DFT results

Calculations on Cm2Cu2I (space group P-6m2) with r2SCAN+rVV10 yield a closest Cu–Cu contact distance of 2.39 Å, a nearest-neighbour distance d(Cm–Cu) of 2.95 Å and a nearest-neighbour distance d(Cm–I) of 3.43 Å.
Calculations on Ce$_{2}$SiCl$_{2}$ (space group R$\bar{3}$m) with DFT-HSE06 yield a calculated band-gap energy of 0.63 eV.
With DFT-r2SCAN, we obtain for SrAg$_{4}$As$_{2}$ (space group P4$_{2}$/mnm) a per-atom electron population of the occupied Ag(4d) states of 9.9, a band center ε_4d − E$_{F}$ of occupied Ag states of -4.89 eV, a per-atom electron population of the occupied As(4s) states of 1.8, a band center ε_4s − E$_{F}$ of occupied As states of -11.05 eV, a per-atom electron population of the occupied As(4p) states of 4.4 and a band center ε_4p − E$_{F}$ of occupied As states of -2.88 eV.
With r2SCAN+U, we obtain for Rb$_{2}$K$_{3}$PuO$_{6}$ (space group C2/m) a per-atom electron population of the occupied Pu(5f) states of 4.7, an occupied Pu 5f band centre relative to the VBM of -1.42 eV, a per-atom electron population of the occupied O(2p) states of 4.8 and an occupied O 2p band centre relative to the VBM of -1.33 eV.
With DFT-r2SCAN, we obtain for SrAuSn$_{2}$ (space group Cmcm) an interband imaginary permittivity ε″ at 3 eV of 14 and an interband imaginary permittivity ε″ at 5 eV of 5.0.
With DFT-HSE06, we obtain for C12H16Cu3N16O2 (space group C2/m) a max abs(m) in Cu atomic spheres of 0.73 μ_B.
Calculations on InCuBaSe3 (space group Cmcm) with r2SCAN+rVV10 yield a ΔE(VB1–VB2) of 0.00 eV.
Calculations on LaIrSbO (space group P4/nmm) with DFT-r2SCAN yield a calculated band-gap energy of 0.00 eV.
Calculations on Rb$_{2}$NbOCl$_{5}$ (space group I4mm) with DFT-HSE06 yield a calculated band-gap energy of 3.20 eV.
With DFT-r2SCAN, we obtain for CaPdGa$_{3}$ (space group I4mm) a real permittivity ε′ at 633 nm of -18 and an imaginary dielectric function ε$_{2}$(633 nm) of 18.
With r2SCAN+rVV10 shifted to the HSE06 gap, we obtain for Ra2OBrF (space group P3m1) a static refractive index n(0) of 1.78, an electronic dielectric constant of 3.15, a n at 589 nm of 1.81, a double refraction at long wavelengths of 0.027, a birefringence (λ = 589 nm) of 0.028 and an Abbe number of 35.
Calculations on La$_{3}$YSb$_{2}$ (space group Immm) with r2SCAN+rVV10 (remark: metallic, and in good metals electrons carry most of the heat) yield a B/G of 1.91, a speed of sound (longitudinal) of 3.84 km/s, a sound velocity v$_{T}$ (shear mode) of 2.13 km/s, a mean sound velocity v$_{m}$ of 2.38 km/s, a Debye temperature of 223 K and a minimum lattice thermal conductivity κ$_{min}$ of 0.45 W m-1 K-1.